formula & case & method & remark & stable charge state at the a-In$_3$GaZn$_2$O$_8$ VBM [e] & q at E$_F$ = E$_{CBM}$ of amorphous In$_3$GaZn$_2$O$_8$ [e] \\
\hline
W replacing In near the interface of an amorphous HfO$_2$ layer on amorphous In$_3$GaZn$_2$O$_8$ & 3.0 Å deep in a-In$_3$GaZn$_2$O$_8$, measured from interface 1 & HISS & one site in one model; shallow levels aren't counted & 3 & 2 \\
O vacancy with added NH near the interface of amorphous Al$_2$O$_3$ on amorphous In$_3$GaZn$_2$O$_8$ & 0.4 Å deep in a-In$_3$GaZn$_2$O$_8$, measured from interface 1 & TASK & one site in one model; shallow levels aren't counted; includes a wider rearrangement of the stack & 3 & 0.00 \\